Calculated properties

GaB2N2P (Cm) by r²SCAN → electron effective mass 0.69 electron masses